Calculated properties

Task: estimate the RPBE result for a copper-site vacancy adjacent to a nitrogen interstitial defect in AlCu [C2/m, No. 12] (V_Cu on Wyckoff 4i with nearest neighbor Al at 2.49 Å, β = 125°) (remark: not checked against measurements; a lower pair with a displaced host atom isn't counted).
Answer: defect formation energy relative to the lowest-energy N site at the Cu-rich limit where a native defect becomes spontaneous 0.61 eV, defect formation energy relative to the lowest-energy N site at the Al-rich limit where a native defect becomes spontaneous 0.61 eV and formation energy relative to the most stable N site, at the midpoint of the chemical potential range 0.61 eV

Q: What does RPBE give for an aluminum-site vacancy adjacent to a nitrogen interstitial defect in Al3Ti [I4/mmm, No. 139] (Al(2b) vacancy in the D0₂₂ phase) (remark: not checked against measurements)?
A: The defect formation energy relative to the lowest-energy N site at the Al-rich limit where a native defect becomes spontaneous is 1.47 eV, the defect formation energy relative to the lowest-energy N site at the Ti-rich limit where a native defect becomes spontaneous is 0.87 eV and the formation energy relative to the most stable N site, at the midpoint of the chemical potential range is 1.17 eV.

Task: estimate the PBEsol result for interstitial N in ZrSi2 [Cmcm] (remark: not checked against measurements).
Answer: defect formation energy relative to the lowest-energy N site at the Zr-rich limit where a native defect becomes spontaneous 0.78 eV and defect formation energy relative to the lowest-energy N site at the Si-rich limit where a native defect becomes spontaneous 1.33 eV

Task: estimate the RPBE result for a lutetium-site vacancy adjacent to a nitrogen interstitial defect in LuSi [Cmcm, No. 63] (in a hole beside the vacant site) (remark: not checked against measurements; probably only metastable against splitting into two defects).
Answer: defect formation energy relative to the lowest-energy N site at the Lu-rich limit where a native defect becomes spontaneous 4.66 eV, defect formation energy relative to the lowest-energy N site at the Si-rich limit where a native defect becomes spontaneous 0.86 eV and formation energy relative to the most stable N site, at the midpoint of the chemical potential range 2.40 eV

Task: estimate the RPBE result for interstitial N next to a vacancy of Y in YSi [Cmcm] (in a hole beside the vacant site) (remark: not checked against measurements; probably only metastable against splitting into two defects).
Answer: defect formation energy relative to the lowest-energy N site at the Y-rich limit where a native defect becomes spontaneous 4.77 eV, defect formation energy relative to the lowest-energy N site at the Si-rich limit where a native defect becomes spontaneous 0.93 eV and formation energy relative to the most stable N site, at the midpoint of the chemical potential range 2.54 eV

Q: What does PBEsol give for a lattice vacancy adjacent to a nitrogen interstitial defect in Al [Fm-3m, No. 225] (remark: not checked against measurements)?
A: The defect formation energy relative to the lowest-energy N site is 1.05 eV.

Task: estimate the PBEsol result for a nickel-site vacancy adjacent to a nitrogen interstitial defect in Ni3Si [Pm-3m, No. 221] (remark: not checked against measurements).
Answer: defect formation energy relative to the lowest-energy N site at the Ni-rich limit where a native defect becomes spontaneous 1.02 eV, defect formation energy relative to the lowest-energy N site at the Si-rich limit where a native defect becomes spontaneous 0.42 eV and formation energy relative to the most stable N site, at the midpoint of the chemical potential range 0.72 eV